{"formula": "Ru(0001)/amorphous SiO2/Ru(0001) with an excess of 1.1 O atoms nm⁻²", "case": "Ru atom (bonded to 1 F at 2.42 Å and 9 Ru at 2.57 to 2.77 Å; bonded to the added F; in the electrode's outer plane) at F on O's site (2.4 Å into the amorphous SiO2 from the electrode's outer plane) in a stack", "xc": "PBEsol ΔSCF on r²SCAN geometries", "remark": "atoms' shifts narrowly missed their lab check; one small model of the interface", "Ru 3d core-level shift relative to the free RuO4 molecule (solid BE from EF, molecular BE from E_vac) [eV]": -14.97, "ΔEB(Ru 3d) relative to the electrode-interior average without the defect [eV]": -0.38, "Ru 3d initial-state shift with respect to the average binding energy in the electrode interior of the defect-free stack [eV]": -0.26, "contribution of final-state effects to the ruthenium 3d XPS shift from the mean peak position inside the electrode of the defect-free system [eV]": -0.12}